Rh(EtCp) adsorbed on Rh(100) was studied in rev-vdW-DF2, where its shortest bond from adsorbate Rh to surface Rh equals 2.58 Å, its longest C-C bond length within the adsorbate equals 1.52 Å and its longest Rh-C bond length within the adsorbate equals 2.23 Å.